compound & space group & functional & remark & result \\
\hline
Pu2OBr8 & Immm & r²SCAN+rVV10 shifted to the HSE06 gap & - & calculated absorption onset energy minus bandgap 0.08 eV; photon energy at which the direct absorption coefficient reaches 10 μm⁻¹ 1.66 eV; α$_{dir}$(589 nm) 16 per μm; maximum theoretical PV efficiency for a 0.5-micrometer-thick absorber (direct absorption only) 30.7 % \\
I1 O6 Pd1 Sr1 & C2, no. 5 & r²SCAN shifted to the HSE06 gap & - & calculated absorption onset energy minus bandgap 0.08 eV; photon energy at which the direct absorption coefficient reaches 10 μm⁻¹ 2.53 eV; α$_{dir}$(589 nm) 0.00 per μm; maximum theoretical PV efficiency for a 0.5-micrometer-thick absorber (direct absorption only) 9.7 % \\
Ag1 Cr1 S2 Se2 Sn1 & Imm2, no. 44 & r²SCAN shifted to the HSE06 gap & - & calculated absorption onset energy minus bandgap 0.07 eV; photon energy at which the direct absorption coefficient reaches 10 μm⁻¹ 2.09 eV; α$_{dir}$(589 nm) 11 per μm; maximum theoretical PV efficiency for a 0.5-micrometer-thick absorber (direct absorption only) 25.3 % \\
strontium bismuth oxide (Sr$_4$Bi$_2$O) & P2$_1$/m, no. 11 & r²SCAN+rVV10 shifted to the HSE06 gap & - & calculated absorption onset energy minus bandgap 0.24 eV; photon energy at which the direct absorption coefficient reaches 10 μm⁻¹ 1.78 eV; α$_{dir}$(589 nm) 16 per μm; maximum theoretical PV efficiency for a 0.5-micrometer-thick absorber (direct absorption only) 15.4 % \\
bismuth copper selenide (BiCuSe$_2$) & Pnma, no. 62 & r²SCAN shifted to the HSE06 gap+SOC & - & calculated absorption onset energy minus bandgap 0.15 eV; photon energy at which the direct absorption coefficient reaches 10 μm⁻¹ 1.21 eV; α$_{dir}$(589 nm) 46 per μm; maximum theoretical PV efficiency for a 0.5-micrometer-thick absorber (direct absorption only) 24.4 % \\
LaBiS3 & P21/c & r²SCAN+rVV10 shifted to the HSE06 gap & - & calculated absorption onset energy minus bandgap 0.22 eV; photon energy at which the direct absorption coefficient reaches 10 μm⁻¹ 2.81 eV; α$_{dir}$(589 nm) 0.00 per μm; maximum theoretical PV efficiency for a 0.5-micrometer-thick absorber (direct absorption only) 11.9 % \\
cadmium indium chromium chloride (CdIn$_2$CrCl$_6$) & I4/m, no. 87 & r²SCAN+U+rVV10 shifted to the HSE06 gap & - & calculated absorption onset energy minus bandgap 0.36 eV; photon energy at which the direct absorption coefficient reaches 10 μm⁻¹ 3.16 eV; α$_{dir}$(589 nm) 0.00 per μm; maximum theoretical PV efficiency for a 0.5-micrometer-thick absorber (direct absorption only) 4.4 % \\
cesium manganate(VI) & Cc, no. 9 & r²SCAN+U shifted to the HSE06 gap & - & calculated absorption onset energy minus bandgap 0.05 eV; photon energy at which the direct absorption coefficient reaches 10 μm⁻¹ 2.22 eV; α$_{dir}$(589 nm) 0.00 per μm; maximum theoretical PV efficiency for a 0.5-micrometer-thick absorber (direct absorption only) 7.9 % \\
vanadium telluride (V$_2$Te$_9$) & C2/c, no. 15 & r²SCAN+rVV10 shifted to the HSE06 gap & - & calculated absorption onset energy minus bandgap 0.16 eV; photon energy at which the direct absorption coefficient reaches 10 μm⁻¹ 1.25 eV; α$_{dir}$(589 nm) 35 per μm; maximum theoretical PV efficiency for a 0.5-micrometer-thick absorber (direct absorption only) 24.3 % \\
Ge3 O4 & Pbam, no. 55 & r²SCAN shifted to the HSE06 gap & - & calculated absorption onset energy minus bandgap 0.29 eV; photon energy at which the direct absorption coefficient reaches 10 μm⁻¹ 3.43 eV; α$_{dir}$(589 nm) 0.00 per μm; maximum theoretical PV efficiency for a 0.5-micrometer-thick absorber (direct absorption only) 11.2 % \\
lithium thallium protactinium selenide (LiTl$_2$PaSe$_4$) & P2/m, no. 10 & r²SCAN shifted to the HSE06 gap+SOC & - & calculated absorption onset energy minus bandgap 0.87 eV; photon energy at which the direct absorption coefficient reaches 10 μm⁻¹ 2.69 eV; α$_{dir}$(589 nm) 1.3 per μm; maximum theoretical PV efficiency for a 0.5-micrometer-thick absorber (direct absorption only) 10.9 % \\
Ga1 Ge1 N1 Ra2 & P2$_1$/m, no. 11 & r²SCAN+rVV10 shifted to the HSE06 gap & - & calculated absorption onset energy minus bandgap 0.27 eV; photon energy at which the direct absorption coefficient reaches 10 μm⁻¹ 1.02 eV; α$_{dir}$(589 nm) 29 per μm; maximum theoretical PV efficiency for a 0.5-micrometer-thick absorber (direct absorption only) 11.5 % \\
H2 K4 Se4 & C2/m, no. 12 & r²SCAN+rVV10 shifted to the HSE06 gap & - & calculated absorption onset energy minus bandgap 0.28 eV; photon energy at which the direct absorption coefficient reaches 10 μm⁻¹ 4.14 eV; α$_{dir}$(589 nm) 0.00 per μm; maximum theoretical PV efficiency for a 0.5-micrometer-thick absorber (direct absorption only) 5.4 % \\
strontium bismuth selenide (Sr$_2$Bi$_2$Se$_5$) & P$\bar{3}$m1, no. 164 & r²SCAN shifted to the HSE06 gap+SOC & - & calculated absorption onset energy minus bandgap 0.07 eV; photon energy at which the direct absorption coefficient reaches 10 μm⁻¹ 1.67 eV; α$_{dir}$(589 nm) 19 per μm; maximum theoretical PV efficiency for a 0.5-micrometer-thick absorber (direct absorption only) 19.3 % \\
As4 Ge1 Te7 & P$\bar{3}$m1, no. 164 & r²SCAN+rVV10 shifted to the HSE06 gap & - & calculated absorption onset energy minus bandgap 0.10 eV; photon energy at which the direct absorption coefficient reaches 10 μm⁻¹ 0.78 eV; α$_{dir}$(589 nm) 140 per μm; maximum theoretical PV efficiency for a 0.5-micrometer-thick absorber (direct absorption only) 14.5 % \\
As2 K2 P1 & Fmmm, no. 69 & r²SCAN+rVV10 shifted to the HSE06 gap & - & calculated absorption onset energy minus bandgap 0.22 eV; photon energy at which the direct absorption coefficient reaches 10 μm⁻¹ 1.64 eV; α$_{dir}$(589 nm) 45 per μm; maximum theoretical PV efficiency for a 0.5-micrometer-thick absorber (direct absorption only) 25.0 % \\
Ce1 P2 S6 & P4$_2$/m, no. 84 & r²SCAN+rVV10 shifted to the HSE06 gap & - & calculated absorption onset energy minus bandgap 0.04 eV; photon energy at which the direct absorption coefficient reaches 10 μm⁻¹ 1.86 eV; α$_{dir}$(589 nm) 22 per μm; maximum theoretical PV efficiency for a 0.5-micrometer-thick absorber (direct absorption only) 27.2 % \\
AuSnPSe3 & P-1 & r²SCAN+rVV10 shifted to the HSE06 gap & - & calculated absorption onset energy minus bandgap 0.38 eV; photon energy at which the direct absorption coefficient reaches 10 μm⁻¹ 1.90 eV; α$_{dir}$(589 nm) 22 per μm; maximum theoretical PV efficiency for a 0.5-micrometer-thick absorber (direct absorption only) 21.5 % \\
silver bismuth gallium sulfide (Ag$_2$BiGaS$_4$) & Pmn2$_1$, no. 31 & r²SCAN shifted to the HSE06 gap+SOC & - & calculated absorption onset energy minus bandgap 0.29 eV; photon energy at which the direct absorption coefficient reaches 10 μm⁻¹ 2.19 eV; maximum theoretical PV efficiency for a 0.5-micrometer-thick absorber (direct absorption only) 19.0 % \\
Y2TiTe4 & C2/m & r²SCAN+rVV10 shifted to the HSE06 gap & - & calculated absorption onset energy minus bandgap 0.38 eV; photon energy at which the direct absorption coefficient reaches 10 μm⁻¹ 1.73 eV; α$_{dir}$(589 nm) 24 per μm; maximum theoretical PV efficiency for a 0.5-micrometer-thick absorber (direct absorption only) 21.6 % \\
barium beryllium neptunium sulfide (Ba$_2$BeNpS$_5$) & Cmc2$_1$, no. 36 & r²SCAN+rVV10 shifted to the HSE06 gap & - & calculated absorption onset energy minus bandgap 0.10 eV; photon energy at which the direct absorption coefficient reaches 10 μm⁻¹ 3.33 eV; α$_{dir}$(589 nm) 0.00 per μm; maximum theoretical PV efficiency for a 0.5-micrometer-thick absorber (direct absorption only) 8.4 % \\
RbK5As2 & P3m1 & r²SCAN+rVV10 shifted to the HSE06 gap & - & calculated absorption onset energy minus bandgap 0.20 eV; photon energy at which the direct absorption coefficient reaches 10 μm⁻¹ 1.84 eV; α$_{dir}$(589 nm) 22 per μm; maximum theoretical PV efficiency for a 0.5-micrometer-thick absorber (direct absorption only) 19.0 % \\
LaAuOSe & P4bm & r²SCAN shifted to the HSE06 gap & - & calculated absorption onset energy minus bandgap 0.06 eV; photon energy at which the direct absorption coefficient reaches 10 μm⁻¹ 2.73 eV; α$_{dir}$(589 nm) 1.0 per μm; maximum theoretical PV efficiency for a 0.5-micrometer-thick absorber (direct absorption only) 19.7 % \\
terbium molybdenum boride (TbMoB$_4$) & Pbam, no. 55 & r²SCAN shifted to the HSE06 gap & 4f levels left out & calculated absorption onset energy minus bandgap 0.14 eV; photon energy at which the direct absorption coefficient reaches 10 μm⁻¹ 0.96 eV; α$_{dir}$(589 nm) 53 per μm; maximum theoretical PV efficiency for a 0.5-micrometer-thick absorber (direct absorption only) 12.1 % \\
double perovskite LiPr$_2$OsO$_6$ & - & r²SCAN shifted to the HSE06 gap & 4f levels left out & calculated absorption onset energy minus bandgap 0.31 eV; photon energy at which the direct absorption coefficient reaches 10 μm⁻¹ 2.89 eV; α$_{dir}$(589 nm) 0.00 per μm; maximum theoretical PV efficiency for a 0.5-micrometer-thick absorber (direct absorption only) 7.5 % \\
Tl2CuAsO4 & P21/c & r²SCAN shifted to the HSE06 gap & - & calculated absorption onset energy minus bandgap 0.15 eV; photon energy at which the direct absorption coefficient reaches 10 μm⁻¹ 3.71 eV; α$_{dir}$(589 nm) 0.00 per μm; maximum theoretical PV efficiency for a 0.5-micrometer-thick absorber (direct absorption only) 9.7 % \\
silver cadmium indium selenide (AgCdInSe$_3$) & Cm, no. 8 & r²SCAN+rVV10 shifted to the HSE06 gap & - & calculated absorption onset energy minus bandgap 0.03 eV; photon energy at which the direct absorption coefficient reaches 10 μm⁻¹ 2.54 eV; α$_{dir}$(589 nm) 8.2 per μm; maximum theoretical PV efficiency for a 0.5-micrometer-thick absorber (direct absorption only) 22.7 % \\
titanium platinum aluminum antimonide (Ti$_2$Pt$_2$AlSb) & I$\bar{4}$2d, no. 122 & r²SCAN shifted to the HSE06 gap & - & calculated absorption onset energy minus bandgap 0.25 eV; photon energy at which the direct absorption coefficient reaches 10 μm⁻¹ 2.01 eV; α$_{dir}$(589 nm) 14 per μm; maximum theoretical PV efficiency for a 0.5-micrometer-thick absorber (direct absorption only) 23.1 % \\
bismuth aluminum bromide (Bi$_5$Al$_3$Br$_{12}$) & R$\bar{3}$c, no. 167 & r²SCAN+rVV10 shifted to the HSE06 gap & - & calculated absorption onset energy minus bandgap 0.05 eV; photon energy at which the direct absorption coefficient reaches 10 μm⁻¹ 2.31 eV; α$_{dir}$(589 nm) 0.00 per μm; maximum theoretical PV efficiency for a 0.5-micrometer-thick absorber (direct absorption only) 17.4 % \\
K3 Se3 Ta1 Te1 & R3m, no. 160 & r²SCAN+rVV10 shifted to the HSE06 gap & - & calculated absorption onset energy minus bandgap 0.00 eV; photon energy at which the direct absorption coefficient reaches 10 μm⁻¹ 2.94 eV; α$_{dir}$(589 nm) 0.00 per μm; maximum theoretical PV efficiency for a 0.5-micrometer-thick absorber (direct absorption only) 8.1 % \\
Rb2VS3 & Cmcm & r²SCAN+rVV10 shifted to the HSE06 gap & - & calculated absorption onset energy minus bandgap 0.08 eV; photon energy at which the direct absorption coefficient reaches 10 μm⁻¹ 2.15 eV; α$_{dir}$(589 nm) 5.9 per μm; maximum theoretical PV efficiency for a 0.5-micrometer-thick absorber (direct absorption only) 21.5 % \\
lithium yttrium silver telluride (LiY$_2$AgTe$_4$) & P2/m, no. 10 & r²SCAN+rVV10 shifted to the HSE06 gap & - & calculated absorption onset energy minus bandgap 0.80 eV; photon energy at which the direct absorption coefficient reaches 10 μm⁻¹ 2.57 eV; α$_{dir}$(589 nm) 0.42 per μm; maximum theoretical PV efficiency for a 0.5-micrometer-thick absorber (direct absorption only) 12.5 % \\